compound  space group  case  method  remark  result
Mg2Sn2STe3  #99  -  LAK  -  formation energy -0.5 eV per atom
Hf2CrMn3  #166  (10-10)-plane biaxial strain: -1.2%  r2SCAN  doubtful  magnetic moment 0.5 μB per atom
WAu3Ni  #15  -  N12  -  density of electronic states g(E) within roughly 0.2 eV on either side of the Fermi level 0.715 states/eV per atom
Sc3SbSe2Te4  Pm  -  r2SCAN+D3(BJ)  doubtful  k at 589 nm 1.592
TiIr2Al5  #139  -  HSE12  -  density of electronic states g(E) within roughly 0.2 eV on either side of the Fermi level 0.300 states/eV per atom
MgCdSe2  P4/mmm  -  LDA  -  atomic volume 21 Å³ per atom
Rb2TiBr4I2  #12  -  r2SCAN  doubtful  mh* (harmonic average over directions) 1.397 m_0
Lu2Si2Se7  #12  -  PBEsol  -  electron band mass 0.28 m_0